Computed values

Mo5NbTa2 (I4/mmm), (1 0 0) face, film thickness 4.5 Å by DFT (PBEsol) => surface energy 3.00 J/m²
Ru5ZrSc4 (P4/mmm), (1 1 0) face, film thickness 4.5 Å by DFT-LDA (remark: doubtful: it includes the strain energy of another functional's geometry) => surface energy 2.28 J/m²
Al2CuPd6 (Fmmm), (0 0 1) face, film thickness 12.1 Å by HSE06 hybrid DFT (remark: doubtful: it includes the strain energy of another functional's geometry) => surface energy 1.52 J/m²
Ti3Se4 (C2/m), (110) surface, 16.6 Å film by DFT (PBEsol) => surface energy 0.89 J/m²
Pt3LaSb (I4mm), (1 0 0) face, film thickness 12.5 Å by PET-OMat-S (machine-learned potential) => surface energy 0.80 J/m²
B2 YAl, (1 1 0) face, film thickness 12.6 Å by DFT (PBEsol) => surface energy 1.26 J/m²
MoYO3 (Pnma), (1 0 0) face, film thickness 11.8 Å by DFT (PBEsol) (remark: not the ground state; doubtful) => surface energy 1.26 J/m²
monoclinic Pt3Si, (1 1 0) face, film thickness 4.5 Å by HISS (remark: doubtful: it includes the strain energy of another functional's geometry) => surface energy 1.60 J/m²
Ag2MgGeO4 (I-4), (1 0 0) face, film thickness 12.5 Å by HSE06 hybrid DFT (remark: doubtful: it includes the strain energy of another functional's geometry) => surface energy 0.97 J/m²
Y6AsSb5 (C2/m), (010) surface, 19.3 Å film by MACE-MPA-0 (machine-learned potential) => surface energy 0.99 J/m²
Ni2CuAl4 (R3m), (11-20) surface, 5.5 Å film by EAM (force field) => surface energy 1.32 J/m²
NbCoGe2 (P4/nmm), (1 0 1) face, film thickness 13.5 Å by HSE06 hybrid DFT (remark: doubtful: it includes the strain energy of another functional's geometry) => surface energy 1.97 J/m²
Al2InP2Sb (I-4m2), (1 0 0) face, film thickness 6.2 Å by HSE06 hybrid DFT => surface energy 0.76 J/m²
Zn5Se3Te2 (R3m), (11-20) surface, 6.2 Å film by r2SCAN+SOC (remark: doubtful: it includes the strain energy of another functional's geometry) => surface energy 0.36 J/m²
Sn2Ga3Au8 (C2/m), (1 0 0) face, film thickness 6.7 Å by HSE06 hybrid DFT (remark: doubtful: it includes the strain energy of another functional's geometry) => surface energy 0.66 J/m²
SnRuLa (C2/m), (0 0 1) face, film thickness 19.9 Å by r2SCAN meta-GGA => surface energy 0.81 J/m²
MgY2Rh3 (P-3m1), (10-10) surface, 8.1 Å film by r2SCAN+SOC (remark: doubtful: it includes the strain energy of another functional's geometry) => surface energy 1.62 J/m²
NaVF4 (P21/c), (001) surface, 11.0 Å film by r2SCAN meta-GGA => surface energy 0.56 J/m²
CoTlCl3 (P63/mmc), (10-10) face, film thickness 17.6 Å by DFT (PBEsol) => surface energy 0.07 J/m²
In2Rh3Mg (P4/mmm), (1 1 0) face, film thickness 9.0 Å by TM (remark: doubtful: it includes the strain energy of another functional's geometry) => surface energy 1.85 J/m²
U2Rh2In (P4/mbm), (100) surface, 11.3 Å film by DFT-LDA (remark: doubtful: it includes the strain energy of another functional's geometry) => surface energy 1.94 J/m²
Ga5CoRh4 (P4/mmm), (1 1 0) face, film thickness 6.3 Å by PET-OMat-S (machine-learned potential) => surface energy 1.19 J/m²
Co3Cu2Al2 (R3m), (11-20) surface, 5.2 Å film by DFT (PBEsol) => surface energy 1.78 J/m²
Sn2Zn2CaSr (P3m1), (11-20) face, film thickness 9.3 Å by PET-OMAD-S (machine-learned potential) => surface energy 0.83 J/m²
rutile VO2 (P42/mnm), (110) surface, 9.6 Å film by r2SCAN meta-GGA => surface energy 0.56 J/m²
HfK2H6 (P-62m), (10-10) face, film thickness 10.9 Å by r2SCAN meta-GGA => surface energy 0.45 J/m²
XA-type AlFeMn2, (1 1 0) face, film thickness 4.0 Å by DFT (PBEsol) (remark: doubtful) => surface energy 2.42 J/m²
Mg2GeO4 (Fddd), (0 0 1) face, film thickness 10.8 Å by rigid-ion Morse (force field) => surface energy 1.24 J/m²
Zn2NiPt6 (Fmmm), (0 0 1) face, film thickness 11.7 Å by PET-OMat-S (machine-learned potential) => surface energy 1.66 J/m²
AlInBSb3 (Imm2), (0 1 0) face, film thickness 4.2 Å by r2SCAN+D3(BJ) => surface energy 0.56 J/m²
PtHf2Ge2 (C2/m), (0 1 0) face, film thickness 8.1 Å by BEEF-vdW (remark: doubtful: it includes the strain energy of another functional's geometry) => surface energy 1.77 J/m²
GaIrTiMg (F-43m), (1 1 0) face, film thickness 19.7 Å by DFT-LDA (remark: doubtful: it includes the strain energy of another functional's geometry) => surface energy 1.95 J/m²